Simulation summary

Compound, Space group, Case, measured, Functional, Calculated electronic band gap [eV]
Ge3Cl8, "F-43c, No. 219", at a pressure of 4 GPa, -, M05, 5.7
BaSi2, P4332, at 1.5 GPa, BaSi2 (phase not stated) at ambient pressure: band gap 1.3 eV (approximate value), optB88-vdW, 0.0